Simulation summary

We ran MACE-MPA-0 (machine-learned potential) on PdCu2In (P4/mmm) and found that its stiffness matrix element C44 is 65.05 GPa, its polycrystalline Poisson's ratio ν (Hill average) is 0.327, its speed of sound (longitudinal, polycrystalline) is 4.343 km s⁻¹, its polycrystalline shear wave velocity is 2.204 km s⁻¹ and its Debye temperature (elastic) is 297.8 K. When Sr2Ir2AlSi (P4mm) is calculated with HSE12, the softest optical mode frequency at q = 0 (negative if unstable) is 105.9 1/cm.